Calculated properties

crystal, space group, system, method, lattice constant a [Å], lattice constant c [Å], mean distance from the doped site to its 4 nearest neighbours [Å], change in volume per atom [%]
Rh3Te8, R-3, "point defect Br_Te (4-fold site), substituted fraction x = 1/24", DFT (r2SCAN), 9.233, 11.18, 2.906, 0.076